Calculated properties

AlN, O-Zr pair (O_N–Zr_Al), q = -2, point group C1
functional: RPBE at r²SCAN's lattice
average O–Al bond length over 2 bonds to the defect O: 1.835 angstrom

amorphous InGaZnO4 with 6.9 OH per nm², band of the antisymmetric Ga-O stretch of O bonded to three Ga and Zn (mixed with the Zn-O stretch of O bonded to three Ga and Zn; one mode per cell) at the reacting site before the step O-GaMe2* + H2O → O-GaMe(OH)* + CH4 (earlier: GaMe3 binds at O-H and loses Me as CH4), 1.2 nm² cell
functional: r²SCAN+rVV10
remark: one small patch, and a learned potential made the glass
⟨d⟩ of the stretching bonds: 2.005 angstrom
Cartesian interatomic force constant along the bond: 4.5 eV/Å²

unsupported 6-cation-layer Hf0.5Zr0.5O2 (-111) slab cleaved from the monoclinic P21/c phase, Hf and Zr in alternate planes, with 2 H2O taken up on each face, doped with 1 Ti for Hf per 44 Å² cell, dopants in the second cation layer at the face with the higher vacuum level before doping
functional: LDA on r²SCAN+rVV10 geometries
remark: not checked against measurements; sensitive to the arrangement of H
vacuum-level step of the doped film minus that of the undoped film (each as the originally higher-level face minus the other): 0.17 eV

β-Si3N4 (0001) slab with 6.0 surface NH2 and 6.0 surface NH per square nanometer, etch step (*N)2SiF2 + H(g) → (*N)SiF2• + *NH (H• breaking the Si-N back bond, from the N side; once the site has reacted with 1 HF; the site also has a dative bond to *NH2), 1.50 nm² supercell
functional: rev-vdW-DF2//r²SCAN+rVV10
remark: r2SCAN+rVV10 missed its lab check on barriers; semilocal DFT tends to lower or remove radicals' barriers
ΔE‡ relative to the adsorbed state: 0.49 eV
overall activation energy, taken as the largest climb from any state to a later one: 0.49 eV

isolated W adatom on Ta(110) under 3% biaxial tensile strain
functional: r²SCAN+rVV10
remark: not checked against measurements; the program warned about an electronic state
lowest hopping diffusion barrier: 0.939 eV

an O vacancy near the interface of amorphous La2O3 on amorphous SiO2, 1.2 Å into the amorphous SiO2 from interface 1, total charge +1, reaction: Si-H-Si → Si-Si + H on a nearby anion
functional: r²SCAN + transition-state theory with a kT/h prefactor
remark: one path at one site in one model; an end point may not be fully relaxed; not checked against measurements
log10(k_f/s⁻¹) with zero-point energy correction at 125 °C: -11.4
log10(k_f/s⁻¹) with zero-point energy correction at 400 °C: -1.3

atomic I adsorbed on Co/Si-terminated CoSi(100) precovered with 20.5 Co per nm², 1.17 nm² cell
functional: rev-vdW-DF2
d(I_ads–Co_surf), shortest: 2.60 angstrom

HfO2/Ge(001) interface with a nearby oxygen vacancy, 0.2 Å into the amorphous HfO2 from interface 2, the lower (001) face of Ge against HfO2, at a site bonded to 2 Ge + 1 Hf
functional: HISS
remark: one site in one model; one charge is only metastable; includes a wider rearrangement of the stack; a lower structure may be missing; the same calculation in HSE06 missed its lab check
ε(+2/0) − E_VBM, Ge: -0.29 eV

α-cristobalite SiO2(101) surface with 4.9 single silanol groups per nm², band of the torsion of OH bonded to Si (mixed with the rock of CH3 bonded to N; the higher in wavenumber of 2 such; one mode per cell) at the reacting site after the step Al-O-H* + Hf(NMe2)4 → Al-O-Hf(NMe2)3* + HNMe2 (earlier: AlMe3 monomer binds at O-H and loses Me as CH4, then H2O replaces the grafted group's Me with OH, releasing CH4 (twice)), 1.6 nm² surface cell
functional: r²SCAN+rVV10
remark: not checked against measurements; the product may have lower forms
IR intensity per cell with the field normal to the surface: 4.6 km/mol

molybdenite (MoS2) (P6_3/mmc, hexagonal), Se-H pair (Se_S–H_i), 2H polytype, at the measured lattice, charge 0, C1 symmetry, local vibrational mode: the 2nd highest of 3, a bend or wag of H across its bond to S
functional: r²SCAN
proportion of the vibrational mode's kinetic energy localised on the hydrogen of the defect: 0.94
fraction of the mode's kinetic energy on one S atom 1.40 Å from the defect H atom: 0.04
inclination to the c axis of the motion of the hydrogen atom in the defect: 44 degrees

gaseous Fe(iPr-amd)2, name: bis(N,N'-diisopropylacetamidinato)iron
functional: PBE0-D3(BJ)//ωB97X-D3(BJ)
remark: not checked against measurements
vertical ionization energy: 6.00 eV
first adiabatic ionization energy: 5.78 eV

Ir(111)-(2×2) with 0.25 ML of O in fcc sites, surface Ir atom (bonded to 9 Ir, and to O of the adsorbate; 1.2 Å below the adsorbate-free surface's top heavy atom) beside intact adsorbed EtCOOH, surface coverage 0.98 nm⁻²
functional: r²SCAN on r²SCAN+rVV10 geometries
remark: at best metastable, as a reacted form is lower
net Bader charge of the iridium atom in the ground state: 0.17 e
net Bader charge of the core-ionized iridium atom, core-hole charge included: 0.00 e